Simulation summary

At the BEEF-vdW level, Hf2MoTi2S5Se5 (Cm) shows a net moment of 0.11 μB per atom. At the DFT-PBEsol level, the (010) surface of SrSn5 (Immm) (6.9 Å film) (remark: doubtful) shows a density of states within about 0.2 eV of the Fermi level of 0.639 states/eV per atom. According to DFT-PBEsol, a (11-20)-oriented surface of InGa<sub>4</sub>AsSb<sub>4</sub> (R3m) (film thickness 8.6 Å) has an electron affinity of 4.02 eV. At the DFT-PBEsol level, Na substituting for Ca (site 1 of 2) in Ca3MnN4 (Pmn21) (1 in 12) shows a substitution energy of 1.80 eV. At the DFT-HSE06 level, AuNi<sub>3</sub>Sn<sub>3</sub> (Cm) (remark: doubtful: it includes the strain energy of another functional's geometry) shows an energy of formation of -0.17 eV per atom. According to MS0, hexagonal WN (P-6m2) has a density of states within about 0.4 eV of the Fermi level of 0.500 states/eV per atom. At the MACE-MPA-0 (machine-learned potential) level, Fe<sub>3</sub>RhPd<sub>2</sub> (Cmmm) shows a lowest optical phonon at the zone centre (negative if imaginary) of 113.7 cm⁻¹. According to DFT-HSE06, a (010) surface slab of MgCdZn<sub>3</sub>Te<sub>5</sub> (slab thickness of about 9 Å, surface indexed in the ordered cell) has a theoretical smallest direct gap of 2.779 eV. At the GAM level, Zr<sub>5</sub>Sc<sub>3</sub>Fe<sub>2</sub>Co<sub>6</sub> (C2) shows a net moment of 0.28 μB per atom. According to DFT-PBEsol, BaCrNiAs<sub>2</sub> (I-4m2) has a density of states within about 0.4 eV of the Fermi level of 0.586 states/eV per atom, a spin polarisation near the Fermi level of 29.86 % and a largest spin moment on one atom of 2.064 μB. According to r²SCAN+rVV10, a manganese-on-tantalum substitution (site 3 of 4) in Ta<sub>4</sub>V<sub>2</sub>C<sub>3</sub> (P3m1) (1 out of 16) (remark: doubtful: it includes the strain energy of another functional's geometry) has a substitution energy of 1.38 eV. According to r²SCAN-L, Ta<sub>3</sub>Nb<sub>9</sub>Cr<sub>4</sub> (Pm-3m) (remark: doubtful: it includes the strain energy of another functional's geometry) has an energy of mixing from Nb3Cr and Ta3Cr in the Fm-3m structure of 16.67 meV/atom. According to DFT-r2SCAN, a neutral vacancy on the zinc sublattice (4-fold site) in Ba<sub>2</sub>PdZn<sub>3</sub>Ga<sub>4</sub> (P-4m2) (30-site supercell) has a mean outward shift of the defect site's first shell of neighbours of -0.071 Å and a largest shift of a host atom of 0.222 Å. At the r²SCAN+SOC level, a (111)-oriented surface of Ti<sub>3</sub>Te (Pm-3m) (film thickness 7.1 Å) shows a work function of 3.81 eV. According to DFT-HSE06, a lead-on-bismuth substitution in BaSrBiSbO<sub>6</sub> (R3) (1 out of 4) (remark: doubtful: a hybrid seldom loses a moment, so this one has probably kept a false state from its start) has a theoretical widest gap near the Fermi level of 1.949 eV, a theoretical gap between filled and empty levels of 0.000 eV, a net spin moment of the cell of 0.000 μB and a largest spin moment on one atom of 0.000 μB. At the DFT-HSE06 level, a germanium-on-nitrogen substitution in Al<sub>3</sub>NP<sub>2</sub> (Imm2) (1 out of 9) shows a theoretical gap between filled and empty levels of 0.000 eV, a net spin moment of the cell of 1 μB and a largest spin moment on one atom of 0.278 μB.